Calculated properties

Within r²SCAN, LaNiBi [F-43m] is found to have a magnetic moment of 0.00 μB/atom.